crystal; system; method; remark; smallest pseudocubic lattice constant [Å]; intermediate axis length of the pseudocubic unit cell [Å]; longest pseudocubic lattice constant [Å]
antipolar orthorhombic (Pbca) HfO2 with Sc on 6.25% of the cation sites and compensating vacancies on 1.56% of the O sites; clamped to the polar phase's (001) plane at -2% biaxial strain, in its own lowest orientation, one quasi-random Hf30Sc2O63 cell; DFT (PBEsol); not checked against measurements; 4.917; 5.117; 5.223
HfO2 + 12.5 at.% Ti (cation basis), orthorhombic Pbca, antipolar; in-plane cell vectors of the polar phase's (111) plane scaled by -2% biaxial strain, own orientation of lowest energy, one special quasi-random Hf28Ti4O64 cell; DFT-LDA; not checked against measurements; 4.879; 4.935; 5.110
vacancy-compensated Y-doped Pca2₁ Hf0.5Zr0.5O2, Y on 12.5% of cation sites and vacancies on 3.12% of O sites; in-plane cell vectors of the polar phase's (111) plane scaled by -2% biaxial strain, own orientation of lowest energy, one special quasi-random Hf14Zr14Y4O62 cell; DFT-LDA; not checked against measurements; 5.022; 5.056; 5.151
orthorhombic antipolar Hf0.5Zr0.5O2 (space group No. 61, Pbca) containing zinc on 3.12% of its cation sites and charge-balancing oxygen vacancies on 1.56% of its O sites; in-plane cell vectors of the polar phase's (111) plane scaled by 0% biaxial strain, own orientation of lowest energy, one special quasi-random Zr16Hf15ZnO63 cell; r2SCAN+rVV10; not checked against measurements; 5.024; 5.077; 5.246
orthorhombic antipolar HfO2 (space group No. 61, Pbca) containing strontium on 6.25% of its cation sites and charge-balancing oxygen vacancies on 3.12% of its O sites; in-plane cell vectors of the polar phase's (001) plane scaled by 0% biaxial strain, own orientation of lowest energy, one special quasi-random Hf30Sr2O62 cell; r2SCAN+rVV10; not checked against measurements; 5.021; 5.114; 5.258
O-deficient orthorhombic Pca2_1 Hf0.5Zr0.5O2 with uncompensated vacancies on 3.12% of the O sites; in-plane cell vectors of the polar phase's (001) plane scaled by -2% biaxial strain, own orientation of lowest energy, one special quasi-random Hf16Zr16O62 cell; r2SCAN+rVV10; not checked against measurements; 4.940; 5.142; 5.261
tetragonal (P42/nmc) HfO2:La with La at a cation-site fraction of 6.25% and compensating V_O at an O-site fraction of 1.56%; in-plane cell vectors of the polar phase's (111) plane scaled by +3% biaxial strain, own orientation of lowest energy, one special quasi-random Hf30La2O63 cell; r2SCAN+rVV10; "not checked against measurements; the tetragonal cell is distorted, and is tetragonal only on average"; 5.144; 5.150; 5.238
vacancy-compensated Gd-doped Pca2₁ HfO2, Gd on 6.25% of cation sites and vacancies on 1.56% of O sites; in-plane cell vectors of the polar phase's (001) plane scaled by +3% biaxial strain, own orientation of lowest energy, one special quasi-random Hf30Gd2O63 cell; r2SCAN+rVV10; not checked against measurements; 4.952; 5.187; 5.408
vacancy-compensated Ga-doped Pca2₁ ZrO2, Ga on 6.25% of cation sites and vacancies on 1.56% of O sites; in-plane cell vectors of the polar phase's (001) plane scaled by -2% biaxial strain, own orientation of lowest energy, one special quasi-random Zr30Ga2O63 cell; DFT (PBEsol); not checked against measurements; 4.940; 5.142; 5.267
t-phase ZrO2 (space group P42/nmc) with 6.25 cation% Y and 3.12 cation% Mo; cell and ions relaxed to zero stress, single Zr29Y2MoO64 SQS cell; DFT-LDA; not checked against measurements; 5.052; 5.052; 5.108
antipolar orthorhombic (Pbca) Hf0.5Zr0.5O2 with Na on 6.25% of the cation sites and compensating vacancies on 4.69% of the O sites; stress-free, one quasi-random Hf15Zr15Na2O61 cell; DFT (PBEsol); not checked against measurements; 5.004; 5.109; 5.226
orthorhombic antipolar Hf0.5Zr0.5O2 (space group No. 61, Pbca) containing holmium on 6.25% of its cation sites and charge-balancing oxygen vacancies on 1.56% of its O sites; cell and ions relaxed to zero stress, single Hf15Zr15Ho2O63 SQS cell; r2SCAN+rVV10; not checked against measurements; 5.028; 5.093; 5.253